ferroelectric orthorhombic HfO2, tungsten-on-hafnium substitution (WHf), charge -2, spin 1, about C1 symmetry, nucleus: Hf with 7 O at 2.08 to 2.27 Å, 3.78 Å from the atom with the most spin by HSE06 (remark: hardly checked against measurements for such a metal; this charge is never the stable one; the electron may be partly the host's own; the isotropic part lacks core polarization) → Hf-177 isotropic HFCC 5.62 MHz, ¹⁷⁷Hf anisotropic hyperfine parameter b (A∥ = a + 2b) 0.38 MHz